Computed values

Within r2SCAN, tetragonal CoScC [P42/mmc, #131] is found to have a V/N of 13.0 Å³ per atom.
hexagonal CaLiAs [P63/mmc, #194] was studied in r²SCAN+rVV10, where its V/N equals 20.4 Å³ per atom.